When ZrNi<sub>2</sub>P<sub>2</sub> in I4/mmm, No. 139 (+0.5% biaxial strain in the (100) plane) is calculated with hybrid DFT (HSE06), the lowest ω<sub>opt</sub>(Γ) (< 0 if imaginary) is 149.0 cm-1. When HfW<sub>2</sub>TiSi<sub>4</sub> in Pm, No. 6 is calculated with DFT (r2SCAN), the theoretical E<sub>g</sub> is 0.00 eV.